Calculated properties

| formula | functional | band gap pressure coefficient [meV/GPa] | calculated V(dE_g/dV) [eV] | calculated slope of the minimum direct gap vs. ln(V/V_0) [eV] | hydrostatic bulk modulus [GPa] |
|---|---|---|---|---|---|
| orthorhombic BaZn2As2 | r2SCAN | -36.7 | 2.16 | 2.16 | 58.8 |